With r²SCAN, we obtain for polar orthorhombic ZrO$_2$ (space group 29) with a cation-site Ge fraction of 6.25% (clamped to the polar phase's (111) plane at 0% biaxial strain, in its own lowest orientation, one quasi-random Zr30Ge2O64 cell) (remark: not checked against measurements) a shortest axis of the pseudocubic unit cell of 5.044 Å, an intermediate axis length of the pseudocubic unit cell of 5.075 Å and a maximum pseudocubic lattice parameter of 5.328 Å.
With r2SCAN+rVV10, we obtain for the ligand transfer F* + SiCl2(CH3)2 → Cl* + SiFCl(CH3)2, which hands Cl to a top Mg atom (originally bonded to 5 F) on MgF2(110) (1.58 nm² cell) a ZPE correction to the activation energy from the adsorbed state of 0.00 eV, a ZPE correction to E$_{TS}$ (referenced to separated reactants) of 0.02 eV and a zero-point energy contribution to the adsorption energy prior to reaction of 0.02 eV.
Calculations on Pd(CH$_3$N$_5$)(OH)(H$_2$O)$_2$⁺ (aq) (square planar, singlet, ligand bound by 1 ring N, protonated at ring N; ligand, in any protonation state: 5-aminotetrazolate) with B3LYP-D4/C-PCM with no outer waters yield an O–H bond length of the H with the most positive partial charge of 0.974 Å, a ZPE correction of 342.1 kJ mol⁻¹ and a coordination number of Pd of 4.
Calculations on the reaction SiHCl(g) + H* → SiH2Cl* (insertion in a surface bond) at a surface Si atom on H-covered 4H-SiC(0001) (0.98 nm² cell) with transition-state theory on ωB97M-V//r2SCAN+rVV10 with a CCSD(T) cluster correction (remark: not checked against measurements) yield a log rate (base 10, s⁻¹ per free site) with the gas at 1 Torr as the initial state, at 1100 °C of 1.7, a log rate (base 10, s⁻¹ per free site) with the gas at 1 Torr as the initial state, at 1350 °C of 1.8 and a log rate (base 10, s⁻¹ per free site) with the gas at 1 Torr as the initial state, at 1600 °C of 1.9.
With r2SCAN with semicore states, we obtain for an O atom (bonded to 1 In, 1 Ga and 1 Zn at 1.85 to 2.19 Å) in amorphous In-Ga-Zn oxide (In:Ga:Zn = 2:1:1) (defect-free, quenched sample 3) (remark: such values missed their lab check; a learned potential made the glass) a ¹⁷O C_Q of 3.47 MHz.
Calculations on a Co-on-Ni substitution (Co$_{Ni}$) in cubic intermetallic NiAl [Pm-3m] with r²SCAN (remark: it's magnetic in only some functionals) yield a relaxation volume V$_{rel}$ calculated with a supercell of 216 lattice sites of 0.1 Å³, a distance from the point-defect atom to the closest aluminum atom of 2.48 Å, a Bader charge on the Co point-defect atom of -1.97 e and an on-site magnetic moment of the Co point defect, component along the net moment of the supercell of 1.13 μ_B.
Calculations on an O atom (bonded to 1 In and 3 Zn; 2.96 Å from the defect) at an O vacancy (charge 0; the missing O was bonded to 1 In, 1 Ga and 2 Zn; nearest metals Zn at 1.8 Å, Ga at 1.9 Å, In at 2.0 Å, Zn at 2.5 Å and Zn at 3.7 Å) in InGaZnO$_4$ quenched into the amorphous state at 270 K ps⁻¹ with LAK on r2SCAN geometries (remark: such values missed their lab check; a learned potential made the glass; the sign means little, as η is near 1) yield a ¹⁷O C_Q of -1.15 MHz.
Calculations on an isolated slab with 8 metal-atom layers built from bulk ferroelectric Pca21 HfO$_2$ in the (001) orientation (polar axis c, 1×2 cell, with 1 × (O²⁻ added on the positive face and O²⁻ taken off on the negative face) per 52 Å² cell) with r2SCAN+rVV10 (remark: not checked against measurements) yield a cation sublattice layer spacing L1–L2 (L1 at the positive face of the polarization P) of 2.552 Å, a cation sublattice layer spacing L2–L3 (L1 at the positive face of the polarization P) of 2.484 Å, a cation sublattice layer spacing L3–L4 (L1 at the positive face of the polarization P) of 2.492 Å, a cation sublattice layer spacing L4–L5 (L1 at the positive face of the polarization P) of 2.515 Å, a cation sublattice layer spacing L5–L6 (L1 at the positive face of the polarization P) of 2.513 Å and a cation sublattice layer spacing L6–L7 (L1 at the positive face of the polarization P) of 2.531 Å.
With r2SCAN+rVV10//rev-vdW-DF2, we obtain for the (201) surface of HfSi [Pnma] (outer planes as cut: Hf/HfSi/Si/Si at depths of 0.0/0.6/1.2/1.5 Å, axes: 6.9 × 3.8 × 5.2 Å) (remark: not checked against measurements) an electron work function of 4.26 eV.
Calculations on the reaction Ru(tmm)(CO)3 → Ru(tmm)(CO)2* + CO (Ru(tmm)(CO)3 = tricarbonyl(trimethylenemethane)ruthenium) at a full inhibitor layer of bis(dimethylamino)dimethylsilane (bound by SiMe2(NMe2)2 + H* → SiC4H12N* + C2H7N; 3.1 per nm²), less one molecule per cell, on non-crystalline Ta$_2$O$_5$ with 4.7 surface OH groups per square nanometer (1.27 nm² cell) with r2SCAN+rVV10 (remark: one patch of a glass that a learned potential made; other bonds change too; the slab has a lower form) yield a q$_B$(reacting O, TS) from Bader charge analysis of -1.20 e, a q$_B$(reacting Ru, TS) from Bader charge analysis of 0.85 e and a q$_B$(reacting C, TS) from Bader charge analysis of 1.16 e.
With HSE06 (partly with r2SCAN force constants) + T-matrix and Boltzmann transport, we obtain for a vacancy on O's site in β-Ga2O3 [C2/m] (threefold (two octahedral Ga neighbors) O site, charge +2, no free-carrier scattering, 1e20 defects/cm³, axes b < c < a) (remark: the same calculation in r2SCAN missed its lab check on dopants that give free carriers; the defect's scattering is probably a little low; a lower structure may have been missed; this charge state may not be the stable one) a κ$_{ph}$ (∥ a, 300 K) of 9.07 W/m-K, a lattice thermal conductivity along the b axis at 300 K of 13.7 W/m-K and a phonon thermal conductivity normal to the (001) plane at 300 K of 12.0 W/m-K.
With r²SCAN, we obtain for an In atom (bonded to 6 O; 3.76 Å from the defect) at an O vacancy holding one H (charge -1; as H on metal; the missing O was bonded to 4 In; nearest metals In at 1.9 Å, In at 2.2 Å, In at 2.3 Å, In at 2.7 Å and Zn at 2.9 Å) in amorphous In-Zn oxide (In:Zn = 1:2) (remark: not checked against measurements; a learned potential made the glass; it may ionize in a larger cell; metals trap two of the electrons, and in HSE06 such forms are almost never as stable as charge +1; without the cell's charged background, about 0.2 eV higher per unit of positive charge; with the core hole its sign may differ) an initial-state In 1s core-level binding energy shift relative to the In average in the defect-free film of -0.01 eV and an In 1s binding energy shift in the initial-state approximation, relative to the same atom without the defect of 0.04 eV.
Calculations on the reaction P-O + NH3 → P-NH2 + H-O of one molecule with one P-O bond in phosphosilicate glass with one P to eight Si (modelled as Si32P4O74) (at one 1.58 Å bond picked for a low product, with the attacked P bonded to 4 O, and the leaving O to 1 P and 1 Si at an angle of 147° to the bond) with r2SCAN+rVV10 (remark: this method missed its lab check on reaction energies; the glass is a bond-switching model) yield a reaction energy ΔE referenced to the isolated molecule and the bare glass, negative if favorable of -0.55 eV.
Calculations on gaseous Ni(C2Me2)(CO)3 (name: (2-butyne)tricarbonylnickel) with PBE0-D3(BJ)//ωB97X-D3(BJ) (remark: not checked against measurements) yield an adiabatic electron affinity (anion is a weakly bound complex of fragments) of 0.75 eV and a VDE (anion optimizes to a loose complex of fragments) of 1.35 eV.
Calculations on Ta impurity at the Σ9 (221)[1-10] symmetric tilt grain boundary in face-centered cubic Cu (substituting on the most compressed Cu site, one solute atom per 0.77 nm²) with r²SCAN (remark: this method missed its lab check) yield a dopant or impurity segregation energy, bulk Cu substitutional site as zero (negative if trapped) of -0.06 eV.
Calculations on Ni on Si's site in Ni3Si [Pm-3m] with RPBE + dilute-defect thermodynamics (remark: not checked against measurements; it's magnetic in only some functionals) yield an effective energy of formation of the defect at low temperature, stoichiometric crystal of 1.08 eV.
Calculations on the Al(111) (A1)/NiAl(110) (CsCl prototype) heterojunction (listed from the bottom up, matched at 10:6 surface cells, strained by up to 0.7%, each crystal's close-packed rows turned from the last one's by 19°) with GGA-PBEsol (remark: the same calculation in r2SCAN missed its lab check; an idealized interface) yield an Al/NiAl work of adhesion, Al lower and NiAl upper of 2.34 J/m^2.
Calculations on hexagonal intermetallic CaPt$_5$ [P6/mmm] ((10-10) top surface, current in that plane and perpendicular to [0001], single crystal with fully diffuse surfaces) with r2SCAN + a Boltzmann size-effect model (remark: not checked against measurements; its bulk resistivity comes from a calculation that missed its lab check) yield a 295 K resistivity of a 5 nm-thick film of 33.1 μΩ cm, a 295 K resistivity of a 10 nm-thick film of 27.2 μΩ cm and a 295 K resistivity of a 20 nm-thick film of 23.8 μΩ cm.
With PBEsol ΔSCF on r2SCAN geometries, we obtain for Ge on P's site in zinc-blende InP [F-43m] (charge -1, atom: In with 1 Ge at 2.55 Å and 3 P at 2.58 Å, 2.5 Å from the defect) (remark: such values missed their lab check, which had only other elements; one k-point can split like atoms by about 0.3 eV) an In 3d core-electron binding energy shift (ΔCEBE) relative to the pristine lattice of -0.56 eV.
With r²SCAN, we obtain for N_O in amorphous In-Ga-Zn-O (In:Ga:Zn = 5:1:3) (remark: a learned potential made the glass; not checked against measurements, and a related check on crystals missed) a SD of the (+1/-1) CTL over sites of 0.25 eV and a standard deviation σ of the site-resolved (+1/-1) charge-state transition levels referenced to the valence-band maximum of 0.23 eV.
Calculations on ZrO$_2$:Sc (Pca2₁, 18.8% cation-site substitution, 4.69% of O sites vacant for charge balance) (stress-free, one quasi-random Zr26Sc6O61 cell) with HSE (remark: the polar phase is strongly distorted; a more distorted form of the stress-free polar phase is lower) yield a tr(ε^S)/3 (static, relative) of 27.7, a κ along the long axis a (static, fixed strain) of 21.6, a static dielectric constant along b at fixed strain of 26.6 and a static dielectric constant parallel to the polarization axis c at constant strain of 34.8.
With r2SCAN ΔSCF on r2SCAN+rVV10 geometries, we obtain for a C atom (in C4H12NSi; bonded to 3 H and Si; one of 2 alike) of the adsorbed product of the step O-H* + SiMe2(NMe2)2 → O-SiMe2(NMe2)* + HNMe2 on hydroxylated α-Al$_2$O$_3$(0001) (15.3 bridging OH/nm²) (coverage 0.73 per nm²) (remark: not checked against measurements; the product may have lower forms) a C 1s CLS (ref.: C bonded to 3 H and 1 Si in BDMADMS gas) of -0.92 eV, an initial-state contribution to the C 1s core-level shift relative to C bonded to 3 H and Si in gas-phase SiMe2(NMe2)2 of -0.08 eV and a final-state screening contribution to the C 1s core-level shift vs C bound to 3 H and one Si in gaseous bis(dimethylamino)dimethylsilane of -0.84 eV.
With r²SCAN, we obtain for the 13 O atoms (those within 4 Å of the defect) at an O vacancy (charge 0; the missing O was bonded to 1 In, 2 Ga and 1 Zn; nearest metals Ga at 1.6 Å, In at 1.7 Å, Ga at 2.5 Å, Zn at 2.6 Å and In at 3.8 Å) in amorphous In-Ga-Zn oxide (In:Ga:Zn = 1:2:1) (remark: not checked against measurements; a learned potential made the glass) a mean O 1s binding energy shift in the initial-state approximation, relative to the same atoms without the defect of 0.00 eV.
With r²SCAN, we obtain for Mn migration by the interstitial mechanism in zinc-blende GaAs [F-43m] (path: the lowest for long-range travel, charge +2) (remark: this method missed its lab check) a diffusion barrier at -1.5% volume change under isotropic (hydrostatic) strain of 0.730 eV, a diffusion barrier at +1.5% volume change under isotropic (hydrostatic) strain of 0.679 eV, an activation energy for migration in the most favorable orientation, (001) biaxial strain of -2% of 0.740 eV, an activation energy for migration in the most favorable orientation, (001) biaxial strain of +2% of 0.663 eV, an E$_m$ under [110] uniaxial stress at -1% strain (most favourable orientation) of 0.705 eV and an E$_m$ under [110] uniaxial stress at +1% strain (most favourable orientation) of 0.688 eV.
Calculations on monoclinic ZrO$_2$, space group P21/c, with Al on 6.25% and Ta on 6.25% of cation sites (stress-free, one quasi-random Zr28Al2Ta2O64 cell) with r2SCAN+rVV10 yield a mass density of 5.999 g cm⁻³ and an effective polar phonon frequency of 347 1/cm.
Calculations on an O atom (bonded to 3 Ga; 3.13 Å from the defect) at an O vacancy (charge 0; the missing O was bonded to 1 Ga and 3 Zn; nearest metals Zn at 1.5 Å, Ga at 1.5 Å, Zn at 2.0 Å, Zn at 2.3 Å and Zn at 3.4 Å) in amorphous In-Ga-Zn oxide (In:Ga:Zn = 1:3:6) with LAK on r2SCAN geometries (remark: such values missed their lab check; a learned potential made the glass) yield a ¹⁷O C_Q of 4.90 MHz.
Calculations on a N-on-P substitution (N$_{P}$) in zincblende GaP [F-43m] with DD-RSH-CAM yield a (0/1−) defect level above the top of the valence band of 2.16 eV and a (0/1−) defect level below the bottom of the conduction band of 0.16 eV. Measurements on GaP (F-43m) find a defect level below the conduction band of 0.01 eV (for N, isoelectronic acceptor, N on P site) and a defect level below the conduction band of 0.01 eV (for N, isoelectronic trap (acceptor-like), N on P site).
With r²SCAN, we obtain for interstitial N at the coincidence interface of tetragonal MoSi2(110) with N-terminated wurtzite AlN(000-1) (most stable interstitial site, one solute atom per 0.71 nm², matched at 4:9 surface cells, rotated by 0.1°, AlN strained by -2.8% and -3.1%) (remark: not checked against measurements; an idealized interface, with no sites tried inside the AlN) an E$_{segr}$ vs interstitial solute in bulk MoSi$_2$ (<0 = bound) of -3.91 eV.
With PBE0-D3(BJ)/SMD//B3LYP-D4 with no outer waters, we obtain for the reaction [MoO$_4$]²⁻ + C$_4$H$_6$O$_5$ ⇌ [MoO$_2$(C$_4$H$_3$O$_5$)(OH)]²⁻ + H$_2$O in aqueous solution (ligand, in any protonation state: L-malate) (remark: not checked against measurements, and ωB97M-V/SMD's mean absolute error on binding constants is 8.1 log units) a log10(K$_{eq}$) at T = 25 °C of 9.6.
Calculations on the reaction Ru(chd)* → Ru(cyclo[CH2CHCHCHCHCH])* + H* on Al-terminated RuAl(100) (chd: 1,3-cyclohexadiene) with rev-vdW-DF2 (remark: the barrier may be too low, as DFT didn't follow the whole path) yield a breaking C-H bond distance at the TS of 1.45 Å, a transition-state imaginary-mode wavenumber with immobile slab atoms, sign dropped of 741 1/cm, a net adsorbate charge at the transition state from Bader analysis of -1.61 e and a ΔE$_{ZPE}$‡ for the forward reaction of -0.13 eV.
Calculations on the ligand substitution [Cu(H$_2$O)$_6$]²⁺ + H$_2$P$_2$O$_7$²⁻ ⇄ [Cu(H$_2$P$_2$O$_7$)(H$_2$O)$_5$]⁰ + H$_2$O in aqueous medium (ligand, in any protonation state: pyrophosphate) with PBE0-D3(BJ)/SMD//B3LYP-D4 with 12 explicit outer waters (remark: the same calculation in ωB97M-V/SMD missed its lab check; the method's mean absolute error on like measurements is 2.2 log units) yield a log10 of the complex formation constant at 25 °C of 4.2.
Calculations on a single Cu adatom on Ru(0001) with Ga in a quarter of its top layer with GGA-PBEsol (remark: not checked against measurements; the added element's arrangement is assumed) yield an E$_a$ for hopping along the fast-diffusion direction of 0.334 eV.